When the (100) monoclinic Pb₂NbO₂(SeO₃)₂Cl surface (P2₁) (outermost layer O, subsurface Se, from the bulk band edges) is calculated with HSE06, the ionisation energy is 7.49 eV.
We ran r²SCAN+U on the (112) orthorhombic MnSc₂TeO₈ surface (Cmmm) (outermost layer 4 O, subsurface MnSc₂Te) and found that its surface energy per unit area is 1.42 J/m2.